Calculated properties

crystal  symmetry  system  theory  result  experiment
TaGaCo2S6  No. 141  -  r2SCAN+rVV10  volumetric mass density 5.35 g cm⁻³; formation energy with respect to competing phases 140 meV per atom; E$_{coh}$ 4.67 eV per atom; density of states at the Fermi level 0.34 per eV per atom  -
monoclinic GeW$_{2}$O$_{7}$  C2, monoclinic  -  r2SCAN+U+rVV10  volumetric mass density 8.59 g cm⁻³; formation energy with respect to competing phases 62 meV per atom  -
tetragonal FeCoAg$_{2}$  P4mm, tetragonal  -  r2SCAN meta-GGA  volumetric mass density 9.52 g cm⁻³; formation energy with respect to competing phases 168 meV per atom; E$_{coh}$ 3.72 eV per atom; density of states at the Fermi level 0.44 per eV per atom  -
orthorhombic BeP$_{2}$S$_{6}$  Fdd2, orthorhombic  -  r2SCAN meta-GGA  volumetric mass density 2.30 g cm⁻³; formation energy with respect to competing phases 15 meV per atom; E$_{coh}$ 3.57 eV per atom  -
cubic NaBeSb  P2$_{1}$3, cubic  -  r2SCAN meta-GGA  volumetric mass density 3.56 g cm⁻³; E$_{coh}$ 2.62 eV per atom  NaBeSb (Ni2In type, P63/mmc): density 3.71 g/cm³ (directly measured density)
orthorhombic Ru$_{2}$Ag$_{3}$As$_{5}$  Cmc2$_{1}$, orthorhombic  -  r2SCAN+rVV10  volumetric mass density 8.65 g cm⁻³; formation energy with respect to competing phases 76 meV per atom; E$_{coh}$ 4.02 eV per atom; density of states at the Fermi level 0.15 per eV per atom  -
triclinic YMgVO$_{4}$F$_{2}$  P$\bar{1}$, triclinic  NM calculation  r2SCAN meta-GGA  volumetric mass density 3.68 g cm⁻³; E$_{coh}$ 5.99 eV per atom  -
HgBe4Se5  Pna21  -  r2SCAN meta-GGA  volumetric mass density 5.48 g cm⁻³; formation energy with respect to competing phases 34 meV per atom; E$_{coh}$ 3.60 eV per atom  -
rhombohedral Y$_{3}$Rh$_{2}$Sb$_{3}$  R$\bar{3}$m, rhombohedral  -  r2SCAN meta-GGA  volumetric mass density 7.34 g cm⁻³; formation energy with respect to competing phases 38 meV per atom; E$_{coh}$ 5.01 eV per atom; density of states at the Fermi level 0.40 per eV per atom  -
orthorhombic SnGe$_{2}$Si  Pna2$_{1}$, orthorhombic  -  r2SCAN meta-GGA  volumetric mass density 4.92 g cm⁻³; formation energy with respect to competing phases 48 meV per atom; E$_{coh}$ 3.87 eV per atom  -
monoclinic Ca$_{3}$MoO$_{5}$  P2$_{1}$/c, monoclinic  -  r2SCAN meta-GGA  volumetric mass density 4.21 g cm⁻³; formation energy with respect to competing phases 89 meV per atom; E$_{coh}$ 5.71 eV per atom  -
orthorhombic SrAgAl  Pmma, orthorhombic  -  r2SCAN meta-GGA  volumetric mass density 4.86 g cm⁻³; formation energy with respect to competing phases 13 meV per atom; E$_{coh}$ 3.04 eV per atom; density of states at the Fermi level 0.52 per eV per atom  -
RbNiO2  Cmce  -  r2SCAN meta-GGA  volumetric mass density 4.31 g cm⁻³; formation energy with respect to competing phases 81 meV per atom; E$_{coh}$ 4.02 eV per atom  -
tetragonal Sn$_{2}$O  P4/nmm, tetragonal  -  r2SCAN+rVV10  volumetric mass density 6.82 g cm⁻³; formation energy with respect to competing phases 194 meV per atom; E$_{coh}$ 4.04 eV per atom; density of states at the Fermi level 0.33 per eV per atom  -
RuNbO5  P-1  -  r2SCAN+rVV10  volumetric mass density 5.83 g cm⁻³; formation energy with respect to competing phases 32 meV per atom; E$_{coh}$ 5.93 eV per atom  -
tetragonal TcMn$_{4}$Os$_{5}$  P4/mmm, tetragonal  -  GGA-PBEsol  volumetric mass density 16.34 g cm⁻³; density of states at the Fermi level 0.97 per eV per atom  -
LaYMgO4  P212121  -  r2SCAN meta-GGA  volumetric mass density 5.59 g cm⁻³; E$_{coh}$ 6.48 eV per atom  -
orthorhombic GeSb$_{2}$O$_{7}$  C222$_{1}$, orthorhombic  -  r2SCAN+rVV10  volumetric mass density 6.60 g cm⁻³; E$_{coh}$ 4.55 eV per atom  -
tetragonal MnCrN$_{2}$  P4/mmm, tetragonal  -  r2SCAN meta-GGA  volumetric mass density 6.19 g cm⁻³; E$_{coh}$ 4.80 eV per atom; density of states at the Fermi level 0.165 per eV per atom  -
monoclinic AgNiPd$_{3}$Se$_{4}$  P2$_{1}$, monoclinic  -  r2SCAN meta-GGA  volumetric mass density 8.14 g cm⁻³; formation energy with respect to competing phases 52 meV per atom; E$_{coh}$ 3.61 eV per atom; density of states at the Fermi level 0.46 per eV per atom  -
tetragonal ZnAl$_{2}$Se$_{4}$  I4$_{1}$22, tetragonal  -  r2SCAN meta-GGA  volumetric mass density 3.86 g cm⁻³; formation energy with respect to competing phases 85 meV per atom; E$_{coh}$ 3.59 eV per atom  ZnAl2Se4 (I-4): density 4.37 g/cm³ (direct experimental density, not x-ray)
orthorhombic Zn$_{3}$InSi  Amm2, orthorhombic  -  r2SCAN meta-GGA  volumetric mass density 6.26 g cm⁻³; formation energy with respect to competing phases 49 meV per atom; E$_{coh}$ 2.25 eV per atom; density of states at the Fermi level 0.27 per eV per atom  -
MgCuZn3  P1  -  r2SCAN meta-GGA  volumetric mass density 6.45 g cm⁻³; formation energy with respect to competing phases 28 meV per atom; E$_{coh}$ 2.13 eV per atom; density of states at the Fermi level 0.25 per eV per atom  -
hexagonal Lu$_{2}$Fe$_{3}$Co$_{4}$B$_{3}$  P6/mmm, hexagonal  -  r2SCAN meta-GGA  volumetric mass density 9.44 g cm⁻³; formation energy with respect to competing phases 96 meV per atom; E$_{coh}$ 5.34 eV per atom; density of states at the Fermi level 0.33 per eV per atom  -